Computed values

Compound, Symmetry, Method, Lowest optical phonon at the zone centre (negative if imaginary) [cm⁻¹]
rhombohedral SnSc₂P, R-3m, DFT-r2SCAN, 105.3